Calculated properties

Within DFT-PBE, ordered Sc₀.₅Al₀.₅N (R3m) is found to have an elastic stiffness coefficient c33 of 321.8 GPa, an elastic stiffness coefficient c44 of 33.97 GPa, a Poisson's ratio νH in the Hill approximation of 0.336, a speed of sound (longitudinal, polycrystalline) of 8.460 km/s, a polycrystalline shear wave velocity of 4.204 km/s and an elastic-constant Debye temperature TD of 602.9 K.
Within DFT (LDA), Ca₂ZrSnO₆ (calcium zirconium tin oxide) (P4/mmm) is found to have an elastic stiffness coefficient c33 of 358.0 GPa and an elastic stiffness coefficient c44 of 66.80 GPa.
NaTiAs (sodium titanium arsenide) (P4/nmm) was studied in DFT-PBEsol, where its elastic stiffness coefficient c33 equals 57.98 GPa, its elastic stiffness coefficient c44 equals 19.86 GPa, its Poisson's ratio νH in the Hill approximation equals 0.310, its speed of sound (longitudinal, polycrystalline) equals 4.268 km/s, its polycrystalline shear wave velocity equals 2.241 km/s and its elastic-constant Debye temperature TD equals 272.1 K.
HgMg₃S₂Se₂ (P3m1) was studied in DFT-r2SCAN, where its elastic stiffness coefficient c33 equals 89.74 GPa, its elastic stiffness coefficient c44 equals 14.47 GPa, its Poisson's ratio νH in the Hill approximation equals 0.356, its speed of sound (longitudinal, polycrystalline) equals 4.354 km/s, its polycrystalline shear wave velocity equals 2.061 km/s and its elastic-constant Debye temperature TD equals 234.9 K.
Within AM05, SrCu₂S₂ (strontium copper sulfide) (I4/mmm) (on the lattice of BaCu2S2) is found to have an elastic stiffness coefficient c33 of 108.8 GPa, an elastic stiffness coefficient c44 of 9.20 GPa and a Poisson's ratio νH in the Hill approximation of 0.333.
defect chalcopyrite CdIn₂Te₄ was studied in DFT-r2SCAN, where its elastic stiffness coefficient c33 equals 38.25 GPa, its elastic stiffness coefficient c44 equals 19.96 GPa, its Poisson's ratio νH in the Hill approximation equals 0.266, its speed of sound (longitudinal, polycrystalline) equals 2.816 km/s, its polycrystalline shear wave velocity equals 1.589 km/s and its elastic-constant Debye temperature TD equals 158.9 K.
Within r²SCAN+D3(BJ), ordered Hg₀.₅Zn₀.₅S (P6₃mc) is found to have an elastic stiffness coefficient c33 of 130.3 GPa, an elastic stiffness coefficient c44 of 19.90 GPa, a Poisson's ratio νH in the Hill approximation of 0.353, a speed of sound (longitudinal, polycrystalline) of 3.990 km/s, a polycrystalline shear wave velocity of 1.902 km/s and an elastic-constant Debye temperature TD of 226.5 K.
1T-PtS₂ was studied in r²SCAN+rVV10, where its elastic stiffness coefficient c33 equals 24.11 GPa, its elastic stiffness coefficient c44 equals 24.96 GPa and its Poisson's ratio νH in the Hill approximation equals 0.215.
Ti₃AlN₄ (titanium aluminum nitride) (R3̄m) was studied in DFT-r2SCAN, where its elastic stiffness coefficient c33 equals 566.6 GPa, its elastic stiffness coefficient c44 equals 197.5 GPa, its Poisson's ratio νH in the Hill approximation equals 0.218, its speed of sound (longitudinal, polycrystalline) equals 10.40 km/s, its polycrystalline shear wave velocity equals 6.250 km/s and its elastic-constant Debye temperature TD equals 981.7 K.
2H-GaP was studied in DFT (LDA), where its elastic stiffness coefficient c33 equals 196.5 GPa, its elastic stiffness coefficient c44 equals 42.35 GPa, its Poisson's ratio νH in the Hill approximation equals 0.262, its empirically estimated Vickers hardness equals 7.891 GPa, its speed of sound (longitudinal, polycrystalline) equals 6.231 km/s and its polycrystalline shear wave velocity equals 3.541 km/s. Experiment gives GaP (F-43m) a Poisson's ratio of 0.31 (single crystal), a Knoop hardness of 945 kgf/mm² (300 K), a longitudinal speed of sound of 6.32 km/s (298 K) and a transverse speed of sound of 3.75 km/s.
AgCuI₂ (silver copper iodide) (P3m1) was studied in GFN1-xTB (tight binding), where its elastic stiffness coefficient c33 equals 77.71 GPa and its elastic stiffness coefficient c44 equals 10.12 GPa.
Hf₃AlC₂ (hafnium aluminum carbide) (P6₃/mmc) (on the lattice of Ti3AlC2) was studied in DFT-PBEsol, where its elastic stiffness coefficient c33 equals 516.5 GPa, its elastic stiffness coefficient c44 equals 198.4 GPa, its Poisson's ratio νH in the Hill approximation equals 0.267, its speed of sound (longitudinal, polycrystalline) equals 6.581 km/s, its polycrystalline shear wave velocity equals 3.710 km/s and its elastic-constant Debye temperature TD equals 530.5 K.
Within DFT-PBEsol, ordered Al₀.₅In₀.₅N (P4/mmm) is found to have an elastic stiffness coefficient c33 of 334.0 GPa, an elastic stiffness coefficient c44 of 171.8 GPa, a Poisson's ratio νH in the Hill approximation of 0.230, a speed of sound (longitudinal, polycrystalline) of 7.745 km/s, a polycrystalline shear wave velocity of 4.589 km/s and an elastic-constant Debye temperature TD of 681.9 K.
SrPbTi2O6 (I4mm) was studied in DFT-PBE, where its elastic stiffness coefficient c33 equals 42.71 GPa, its elastic stiffness coefficient c44 equals 55.32 GPa, its Poisson's ratio νH in the Hill approximation equals 0.255, its speed of sound (longitudinal, polycrystalline) equals 4.538 km/s, its polycrystalline shear wave velocity equals 2.602 km/s and its elastic-constant Debye temperature TD equals 367.4 K.
Within DFT (LDA), GaAl₂As₂P (P3m1) is found to have an elastic stiffness coefficient c33 of 157.1 GPa, an elastic stiffness coefficient c44 of 40.57 GPa, a Poisson's ratio νH in the Hill approximation of 0.256, an empirically estimated Vickers hardness of 6.944 GPa, a speed of sound (longitudinal, polycrystalline) of 5.977 km/s and a polycrystalline shear wave velocity of 3.424 km/s.
MgO (P42/mnm) was studied in DFT-PBEsol, where its elastic stiffness coefficient c33 equals 208.2 GPa and its elastic stiffness coefficient c44 equals 44.57 GPa.
SnSi₅ (tin silicide) (I4̄m2) was studied in DFT-PBEsol, where its elastic stiffness coefficient c33 equals 133.8 GPa and its elastic stiffness coefficient c44 equals 60.68 GPa.
Within DFT-PBE, ordered Hf₀.₂Zr₀.₈O₂ (I4/m) is found to have an elastic stiffness coefficient c33 of 526.0 GPa and an elastic stiffness coefficient c44 of 62.05 GPa.
ScNbB₄ (scandium niobium boride) (P6/mmm) was studied in DFT-r2SCAN, where its elastic stiffness coefficient c33 equals 434.7 GPa, its elastic stiffness coefficient c44 equals 247.2 GPa, its Poisson's ratio νH in the Hill approximation equals 0.122, its speed of sound (longitudinal, polycrystalline) equals 10.41 km/s, its polycrystalline shear wave velocity equals 6.830 km/s and its elastic-constant Debye temperature TD equals 1051 K.
Within DFT-PBE, BaBe3O4 (P-62c) is found to have an elastic stiffness coefficient c33 of 261.1 GPa, an elastic stiffness coefficient c44 of 55.20 GPa, a Poisson's ratio νH in the Hill approximation of 0.259, a speed of sound (longitudinal, polycrystalline) of 7.373 km/s, a polycrystalline shear wave velocity of 4.202 km/s and an elastic-constant Debye temperature TD of 625.1 K.
YInN₂ (yttrium indium nitride) (R3̄m) was studied in DFT-PBEsol, where its elastic stiffness coefficient c33 equals 300.6 GPa, its elastic stiffness coefficient c44 equals 69.60 GPa, its Poisson's ratio νH in the Hill approximation equals 0.286, its speed of sound (longitudinal, polycrystalline) equals 6.317 km/s, its polycrystalline shear wave velocity equals 3.460 km/s and its elastic-constant Debye temperature TD equals 483.8 K.
GaLuO₃ (gallium lutetium oxide) (R3c) was studied in DFT-PBEsol, where its elastic stiffness coefficient c33 equals 177.4 GPa, its elastic stiffness coefficient c44 equals 65.08 GPa, its Poisson's ratio νH in the Hill approximation equals 0.307, its speed of sound (longitudinal, polycrystalline) equals 5.335 km/s, its polycrystalline shear wave velocity equals 2.816 km/s and its elastic-constant Debye temperature TD equals 418.9 K.
Ga₅AlN₆ (gallium aluminum nitride) (P3m1) was studied in DFT-PBEsol, where its elastic stiffness coefficient c33 equals 381.3 GPa, its elastic stiffness coefficient c44 equals 93.26 GPa, its Poisson's ratio νH in the Hill approximation equals 0.261, its empirically estimated Vickers hardness equals 16.43 GPa, its speed of sound (longitudinal, polycrystalline) equals 7.701 km/s and its polycrystalline shear wave velocity equals 4.381 km/s.
Within DFT (LDA), K4PCl (R-3m) (remark: doubtful: it relaxed to a cell whose proportions differ from the given one's by over 8%) is found to have an elastic stiffness coefficient c33 of 14.10 GPa and an elastic stiffness coefficient c44 of 7.46 GPa.
Mo₃CrN₄ (molybdenum chromium nitride) (P3̄m1) was studied in DFT-PBEsol, where its elastic stiffness coefficient c33 equals 822.1 GPa, its elastic stiffness coefficient c44 equals 289.9 GPa, its Poisson's ratio νH in the Hill approximation equals 0.234, its speed of sound (longitudinal, polycrystalline) equals 8.963 km/s, its polycrystalline shear wave velocity equals 5.280 km/s and its elastic-constant Debye temperature TD equals 827.7 K.
LaLuO₂S (P3m1) was studied in DFT-PBE, where its elastic stiffness coefficient c33 equals 31.55 GPa, its elastic stiffness coefficient c44 equals 10.36 GPa, its Poisson's ratio νH in the Hill approximation equals 0.320, its speed of sound (longitudinal, polycrystalline) equals 3.260 km/s, its polycrystalline shear wave velocity equals 1.678 km/s and its elastic-constant Debye temperature TD equals 199.8 K.
ordered CdSe₀.₅Te₀.₅ (P4̄m2) was studied in DFT-PBEsol, where its elastic stiffness coefficient c33 equals 56.29 GPa, its elastic stiffness coefficient c44 equals 20.22 GPa, its Poisson's ratio νH in the Hill approximation equals 0.358, its speed of sound (longitudinal, polycrystalline) equals 3.382 km/s, its polycrystalline shear wave velocity equals 1.589 km/s and its elastic-constant Debye temperature TD equals 169.3 K.
wurtzite CdSe (P63mc) was studied in DFT (LDA), where its elastic stiffness coefficient c33 equals 90.68 GPa and its elastic stiffness coefficient c44 equals 13.27 GPa. In experiments on it, the C33 is 83.6 GPa (hexagonal, single crystal, constant electric field) and the C44 is 13.4 GPa (hexagonal, single crystal, 298 K).
2H-WS2 (P63/mmc) was studied in rev-vdW-DF2, where its elastic stiffness coefficient c33 equals 52.10 GPa, its elastic stiffness coefficient c44 equals 17.42 GPa and its Poisson's ratio νH in the Hill approximation equals 0.206.
ReSTe (P6₃mc) was studied in PBE+D3(BJ), where its elastic stiffness coefficient c33 equals 69.38 GPa, its elastic stiffness coefficient c44 equals 21.58 GPa and its Poisson's ratio νH in the Hill approximation equals 0.257.
ordered CdS₀.₅Se₀.₅ (P3m1) was studied in DFT-r2SCAN, where its elastic stiffness coefficient c33 equals 87.93 GPa, its elastic stiffness coefficient c44 equals 13.36 GPa, its Poisson's ratio νH in the Hill approximation equals 0.370, its speed of sound (longitudinal, polycrystalline) equals 3.855 km/s, its polycrystalline shear wave velocity equals 1.750 km/s and its elastic-constant Debye temperature TD equals 195.2 K.
AlTaO4 (I41/amd) was studied in DFT-PBEsol, where its elastic stiffness coefficient c33 equals 468.9 GPa, its elastic stiffness coefficient c44 equals 88.86 GPa, its Poisson's ratio νH in the Hill approximation equals 0.330, its speed of sound (longitudinal, polycrystalline) equals 7.387 km/s, its polycrystalline shear wave velocity equals 3.720 km/s and its elastic-constant Debye temperature TD equals 565.8 K.